Calculated properties

Calculations on PtNiCuAl3 (P3m1) (+1.2% uniaxial strain along [1-100]) with HSE06 yield a calculated band gap of 0.00 eV.